Task: estimate the PET-OMAD-S (machine-learned potential) result for Hf6C3N (C2).
Answer: bulk modulus 174 GPa

Q: What does SevenNet-l3i5 (machine-learned potential) give for Cs2PbF6 (Fm-3m)?
A: The bulk modulus is 13 GPa.

Task: estimate the rVV10 result for Mn2GeBr6 (C2/m).
Answer: bulk modulus 23 GPa

Q: What does r²SCAN give for NiGeO3 (R32)?
A: The bulk modulus is 226 GPa.